Formula & Space group & System & Theory & D(E) averaged from about 0.4 eV below to about 0.4 eV above EF [states/eV per atom] \\
\hline
Hf4NiSn & P4/mcc & Bi substituting for Sn (Bi_Sn), 1 of 4 replaced & GGA-PBEsol & 1.021 \\
Zr2C (dizirconium carbide) & C2/m & Cl substituting for C (Cl_C), 1 of 12 replaced & GGA-PBEsol & 0.598 \\
TiTaIr2Co4 & Pmm2 & - & GGA-PBEsol & 1.029 \\
Ir3InAl2 & P4/mmm & neutral Ir-on-Al antisite defect (Ir_Al), 24-atom host supercell & r²SCAN & 0.338 \\